Crystal & Case & Theory & Remark & Stable charge with the Fermi level at the VBM of amorphous In2O3 [e] & Stable charge with the Fermi level at the CBM of amorphous In2O3 [e] \\
\hline
defect complex V_In + 3 H near the heterointerface of an amorphous HfO$_2$ film on amorphous In$_2$O$_3$ & distance from interface 1 into the amorphous In$_2$O$_3$: 3.0 Å & HSE06 hybrid DFT & one site in one model; shallow levels aren't counted; includes a wider rearrangement of the stack & 6 & 0.00 \\